At the HSE06 hybrid DFT level, yttrium on the lanthanum site next to hafnium on the lanthanum site (YLa–HfLa) in hexagonal La2O3 shows an association energy for Fermi level at the host's own trapped hole's level (> 0 is attractive) of 0.03 eV and an association energy for Fermi energy at mid-gap (> 0 is attractive) of 0.17 eV.